Computed values

According to r2SCAN+D3(BJ)-ATM, the (110) surface of alpha-PbO2-type SnO2 (space group Pbcn) (7.3 Å film) has a surface energy of 1.6 J/m2.
At the DFT (PBEsol) level, neutral Bi(i) in Y-Cu-Bi compound Y6CuBi2 (space group P31m) (relative to the pure elements, supercell of 27 atoms) shows a formation energy of -0.5 eV.
According to DFT (PBEsol), the Pt-Cu compound Pt5Cu3 (space group P1) has a density of states within about 0.4 eV of the Fermi level of 0.877 states/eV per atom.
At the DFT (r2SCAN) level, neutral Ag(i) in Sr-Ag-Zn compound Sr2AgZn (space group P4/mmm) (32-atom supercell) shows a density of states within about 0.4 eV of the Fermi level of 0.677 states/eV per atom.